Calculated properties

DFT-PBEsol run on α-cristobalite SiO2(101) with a single-silanol density of 4.9 nm⁻², band of the O-H stretch of OH bonded to Hf (the 2nd highest in wavenumber of 3 such; one mode per cell) at the reacting site before the step Hf-O-H* + SiH3(NiPr2) → Hf-O-SiH3* + HNiPr2 (earlier: HfCl4 binds at O-H and loses Cl as HCl, then H2O replaces the grafted group's Cl with OH, releasing HCl (three times)), cell area 1.6 nm² (remark: such values missed their lab check in r2SCAN+rVV10) finished: vibrational frequency in the harmonic approximation = 3752 cm^-1
HSE06 at r2SCAN's lattice run on diamond cubic Si, C_Si–O_i complex, charge 0, Cs symmetry, local vibrational mode: the highest of 5, an asymmetric Si-O-Si stretch finished: harmonic mode frequency ω (64-site supercell, Brillouin zone sampled at one point) = 1141 cm^-1